Computed values

DFT-LDA run on tantalum diselenide in #194, Bi_Ta center, 1 of 8 replaced finished: energy of substitution = 3.6 eV
DFT-LDA run on LiSb in #123, Ga_Li center, 1 of 16 replaced (remark: doubtful: it includes the strain energy of another functional's geometry) finished: energy of substitution = 1.5 eV
r2SCAN meta-GGA run on Ge2Si in #6, Ga_Si center (site 2 of 4), 1 of 8 replaced finished: energy of substitution = 0.3 eV
MACE-MPA-0 (machine-learned potential) run on tetragonal WSi2 in I4/mmm, Mn substituting for W, 1 in 9 finished: energy of substitution = 0.4 eV
PET-OMat-S (machine-learned potential) run on NbSi2C3 in #156, P_C center (next to 1 Nb and 3 Si), 1 of 12 replaced finished: energy of substitution = 0.1 eV
r2SCAN meta-GGA run on Pt2PbO4 in P-1, Sn substituting for Pt (site 3 of 4), 1 in 8 (remark: doubtful: it includes the strain energy of another functional's geometry) finished: energy of substitution = -1.0 eV
DFT-LDA run on lanthanum yttrium oxide in #164, Cl_O center (next to 4 Y), 1 of 18 replaced finished: energy of substitution = 4.9 eV
DFT (PBEsol) run on Cr2Rb3Cl9 in #194, Re_Cr center, 1 of 4 replaced finished: energy of substitution = 3.0 eV
SevenNet-0 (machine-learned potential) run on iron triantimonide in #204, Cu_Fe center, 1 of 8 replaced finished: energy of substitution = 0.5 eV
DFT (PBE) run on ordered Hf0.2Zr0.8N in #12, O_N center (site 2 of 3), 1 of 15 replaced (remark: doubtful: it includes the strain energy of another functional's geometry) finished: energy of substitution = -1.4 eV
DFT (PBEsol) run on Pd2SrAs2 in #139, Sn_As center, 1 of 10 replaced finished: energy of substitution = 0.1 eV
r2SCAN+rVV10 run on NbTaPdSe6 in #8, Sb_Se center (site 1 of 6), 1 of 30 replaced (remark: doubtful: it includes the strain energy of another functional's geometry) finished: energy of substitution = 1.7 eV
r2SCAN meta-GGA run on CuPt-ordered In2AsSb in R3m, Te substituting for Sb, 1 in 7 finished: energy of substitution = 0.0 eV
DFT (PBEsol) run on Bi3Sn3Th2 in #166, Al_Sn center, 1 of 12 replaced finished: energy of substitution = 0.4 eV
DFT (PBEsol) run on HfSeTe, P_Se center in a sheet, 1 of 12 replaced finished: energy of substitution = 1.3 eV
PET-OMat-S (machine-learned potential) run on scandium aluminate in #161, Ge_Al center, 1 of 8 replaced finished: energy of substitution = 4.7 eV
DFT (PBEsol) run on BaHfNi4Al6 in P6/mmm, Pt substituting for Ni (site 1 of 2), 1 in 12 finished: energy of substitution = -1.1 eV
MACE-MPA-0 (machine-learned potential) run on Hg2CdSeTe2 in #156, Sb_Se center, 1 of 4 replaced finished: energy of substitution = 0.7 eV
SevenNet-0 (machine-learned potential) run on L12 Pd3Sc in #221, Sn_Pd center, 1 of 24 replaced finished: energy of substitution = 0.0 eV
MACE-MPA-0 (machine-learned potential) run on Bi3Th5 in #193, Sr_Th center (8-fold site), 1 of 20 replaced finished: energy of substitution = 0.5 eV
PET-MAD-S 1.6 (machine-learned potential) run on GaAlSbAs in R3m, Si substituting for Sb, 1 in 7 finished: energy of substitution = 0.7 eV
PET-OMat-S (machine-learned potential) run on TaTiC2 in #59, Hf_Ti center, 1 of 8 replaced finished: energy of substitution = 0.0 eV
PBE+D3(BJ) run on ordered HfS1.2Se0.8 in #156, Bi_Hf center (site 4 of 5), 1 of 15 replaced finished: energy of substitution = 4.7 eV
PW91 run on SnC7 in #215, Al_Sn center, 1 of 4 replaced (remark: doubtful: it includes the strain energy of another functional's geometry) finished: energy of substitution = -4.2 eV
DFT (PBEsol) run on alpha-Si3N4 in P31c, S substituting for N (site 4 of 4), 1 in 16 finished: energy of substitution = 4.6 eV
r2SCAN meta-GGA run on TiHfSrPbO6 in #25, Zr_Hf center, 1 of 4 replaced finished: energy of substitution = 0.3 eV
r2SCAN meta-GGA run on ordered Sn0.5Si2Ge1.5C in #8, Bi_Ge center (site 3 of 3), 1 of 9 replaced finished: energy of substitution = 1.8 eV
r2SCAN meta-GGA run on ordered Mg0.25Cd0.5Zn0.25S in #156, Ga_Zn center, 1 of 4 replaced (remark: doubtful: it includes the strain energy of another functional's geometry) finished: energy of substitution = 1.4 eV
DFT (PBE) run on Mg2SiO4 in P-3m1, N substituting for O (site 1 of 2), 1 in 24 (remark: doubtful: it includes the strain energy of another functional's geometry) finished: energy of substitution = 5.7 eV
DFT (PBEsol) run on NiCo3Si8 in #2, As_Si center (next to 2 Co and 2 Ni), 1 of 24 replaced finished: energy of substitution = 0.9 eV
DFT (PBE) run on InScYN3 in #44, Sn_In center, 1 of 5 replaced finished: energy of substitution = 0.9 eV
DFT-LDA run on galena (lead(II) sulfide) in #225, As_S center, 1 of 16 replaced (remark: doubtful: it includes the strain energy of another functional's geometry) finished: energy of substitution = 1.4 eV